Calculated properties

| formula | case | theory | mean bond length from Sn to the ligand's carboxyl O [Å] | mean bond length from Sn to water [Å] | number of hydrogen bonds donated to the outer waters | number of hydrogen bonds accepted from the outer waters |
|---|---|---|---|---|---|---|
| [Sn(C2H3O2)(H2O)3]⁺(aq) | seesaw, singlet, ligand bound by 1 carboxyl O; ligand, in any protonation state: acetate | B3LYP-D4/C-PCM with 12 explicit outer waters | 2.352 | 2.361 | 5 | 5 |
| [Sn(C2O4)(H2O)2](aq) | seesaw, singlet, ligand bound by 2 carboxyl O; ligand, in any protonation state: oxalate | B3LYP-D4/C-PCM with 12 explicit outer waters | 2.218 | 2.437 | 4 | 4 |